First-principles data

Within r2SCAN+rVV10 on r2SCAN geometries, the recoil ejection of HF from the surface of HF-modified a-HfO₂ (10.0 HF per nm² added to the bare surface) (COM kick to HF along the outward normal, 1 F-Hf bond to slab, group's F at depth 1.84 Å from topmost atom, A_cell = 1.19 nm², T = 0 K) (remark: not checked against measurements; a learned potential made the glass) is found to have a frozen-atom removal energy (to take neutral HF far away with every atom frozen) of 1.77 eV.